First-principles data

Formula, Case, Method, Remark, Result
"dried amorphous SiO2 with 1.4 × 10¹⁴ free OH/cm² and strained, exposed surface Si", "bis(cyclopentadienyl)ruthenium adsorbed, slab cell with a surface area of 1.45 nm²", transition-state theory on rev-vdW-DF2//r²SCAN+rVV10, not checked against measurements; one patch of a glass that a learned potential made; the slab has a lower form, "Arrhenius activation energy for molecular desorption (250 °C) 0.61 eV; lg(k_des/s⁻¹), molecular desorption, T = 150 °C 9.0; lg(k_des/s⁻¹), molecular desorption, T = 250 °C 10.4; lg(k_des/s⁻¹), molecular desorption, T = 350 °C 11.4; lg(k_des/s⁻¹), molecular desorption, T = 450 °C 12.0"
clean TiN(100) surface, "reaction MoCl5 → MoCl4* + Cl* at a full inhibitor layer of diethyl disulfide (bound by Et2S2 → 2 C2H5S*; 2.8 per nm²), slab cell with a surface area of 1.78 nm²", r²SCAN+rVV10, not checked against measurements; the top may be a constrained point on the way into the layer, "transition-state energy relative to the separated reactants -1.07 eV; E_TS(inhibited) − E_TS(uninhibited), each at its best site 4.56 eV"
hydroxylated (0001) face of hexagonal wurtzite ZnO with OH in bridging positions at 5.6 groups per nm², "reaction O-[C3H9Si]* + MoCl5 → O-MoCl4* + [C3H9Si]Cl at a full inhibitor layer of (dimethylamino)trimethylsilane (bound by SiMe3(NMe2) + H* → SiC3H9* + C2H7N; 2.8 per nm²), slab cell with a surface area of 1.44 nm²", rev-vdW-DF2//r²SCAN+rVV10, "not checked against measurements; a surface atom is drawn up, over an unknown barrier; may be too low, as electrons probably enter the slab's coarsely sampled conduction band; other bonds change too; the polar slab has an unscreened field; the top may be a constrained point on the way into the layer", transition-state energy relative to the separated reactants 1.29 eV
clean Ru(0001), "bis(ethylcyclopentadienyl)ruthenium adsorbed on a full inhibitor layer of butyl(dimethylamino)dimethylsilane (bound by SiMe2(nBu)(NMe2) → SiC8H20N* + ½ H2; 1.9 per nm²), cell footprint 1.57 nm², gas pressure set to 10 Pa", transition-state theory on rev-vdW-DF2//r²SCAN+rVV10, not checked against measurements; with estimated vibrations, "log10(equilibrium coverage) of the molecularly adsorbed species at 250 °C, as a fraction of sites and with reactions neglected -8.9"
"amorphous MoO3 with 4.1 OH per nm² (a model of molybdenum's native oxide), carrying the product of O-H* + MoCl5 → O-MoCl4* + HCl (with that O pulled off the surface)", "reaction MoOCl4* + H2 → MoHOCl3* + HCl, slab cell with a surface area of 1.46 nm²", HSE06-D3(BJ)//r²SCAN+rVV10, not checked against measurements; one patch of a glass that a learned potential made; the precursor's own reaction is doubtful, "overall reaction energy, separated reactants to separated products 0.38 eV"
amorphous InGaZnO4 with 6.9 OH per nm², "bis(cyclopentadienyl)ruthenium adsorbed, 1.16 nm² cell", r²SCAN+rVV10, one patch of a glass that a learned potential made; the slab has a lower form, minimum interatomic distance between Ru of the adsorbed molecule and H of the substrate surface 2.58 angstrom; adsorbate net charge from Bader analysis 0.04 e
hydroxylated m-ZrO2(-111) surface (4.5 bridging OH/nm²), "reaction Ru(cymene)(chd) → Ru(cymene)* + chd (Ru(cymene)(chd) = (1,3-cyclohexadiene)(p-cymene)ruthenium), cell footprint 1.33 nm², gas pressure set to 10 Pa", transition-state theory on optB88-vdW//r²SCAN+rVV10, not checked against measurements; other bonds change too, "Arrhenius activation energy for desorption of the gaseous product at 250 °C 0.65 eV; 250 °C desorption rate constant of the gaseous product, as log10(k/s⁻¹) 10.0"
clean W(110), "reaction Mo(NMe2)4 → Mo(NMe2)3* + NMe2* (Mo(NMe2)4 = tetrakis(dimethylamido)molybdenum) at a full inhibitor layer of aniline (bound by aniline → C6H6N* + ½ H2; 2.7 per nm²), less one molecule per cell,, cell footprint 1.48 nm², gas pressure set to 10 Pa", transition-state theory on rev-vdW-DF2//r²SCAN+rVV10, not checked against measurements; a higher saddle may lie on the way; its electronic state is in doubt; with estimated vibrations, decadic logarithm of the rate coefficient in s⁻¹ for reaction out of the adsorbed state at 250 °C -5.3